* 4H-SiC (P63mc), Y on Si's site, 4H polytype, charge 0, spin 1/2, on the quasi-cubic site of Si, about Cs symmetry, nucleus: C with 4 Si at 1.91 to 1.95 Å and 1 Y at 2.91 Å, 3.2 Å from the atom with the most spin: HSE A_iso(¹³C) 1.71 MHz, b(¹³C) (where A∥ = a + 2b) 3.07 MHz, spin density integrated over the atom's Voronoi cell 0.027 electrons, s-orbital spin population in the atom's PAW sphere 0.001 electrons, integrated p spin density inside the atomic PAW sphere 0.016 electrons